Simulation summary

At the r²SCAN level, a Zn atom (bonded to 4 O and 1 H; to 4 O without the defect; 2.02 Å from the defect) at interstitial H (charge -1; as H on metal; nearest metals Ga at 1.6 Å, Zn at 2.0 Å, Ga at 2.6 Å, Zn at 3.1 Å and In at 3.2 Å) in low-density amorphous InGaZnO4 (5.53 g/cm³) (remark: such values missed their lab check; a learned potential made the glass; usually not the lowest form at this charge) shows a zinc-67 quadrupolar coupling C_Q of -22.9 MHz and an EFG asymmetry parameter η of 0.21.